compound	space group	system	method	result
Zn₅CdSeTe₅	P3m1	neutral Oᵢ, 48-atom supercell, elemental reference states	r2SCAN	defect formation enthalpy ΔH_f -0.3 eV
Sr₂HfSnO₆ (strontium hafnium tin oxide)	P2₁/c	Zr_Hf, site fraction 1/4	r²SCAN+rVV10	substitutional energy 0.3 eV